| compound | case | theory | remark | result |
|---|---|---|---|---|
| free pair of neutral lithium and barium atoms | head-on impact, CM-frame energies, lowest electronic state obtained | scalar-relativistic LDA | not checked against measurements | distance of closest approach (at 1 eV) 2.244 Å; distance of closest approach (at 3 eV) 1.802 Å; distance of closest approach (at 10 eV) 1.439 Å; distance of closest approach (at 30 eV) 1.123 Å; distance of closest approach (at 100 eV) 0.792 Å; distance of closest approach (at 300 eV) 0.556 Å |
| an isolated pair of neutral Ar and Ti atoms | lowest electronic state found, head-on collision, by centre-of-mass energy | scalar-relativistic ωB97M-V | not checked against measurements | distance of closest approach (at 1000 eV) 0.474 Å; distance of closest approach (at 3000 eV) 0.3104 Å |
| an isolated pair of neutral Mg and Mn atoms | lowest electronic state found, head-on collision, by centre-of-mass energy | scalar-relativistic r²SCAN | not checked against measurements | distance of closest approach (at 1000 eV) 0.4244 Å; distance of closest approach (at 3000 eV) 0.277 Å |
| free pair of neutral tellurium and barium atoms | head-on impact, CM-frame energies, lowest electronic state obtained | scalar-relativistic LDA | not checked against measurements | distance of closest approach (at 1 eV) 2.178 Å; distance of closest approach (at 3 eV) 2.101 Å; distance of closest approach (at 10 eV) 1.920 Å; distance of closest approach (at 30 eV) 1.658 Å; distance of closest approach (at 100 eV) 1.322 Å; distance of closest approach (at 300 eV) 1.024 Å |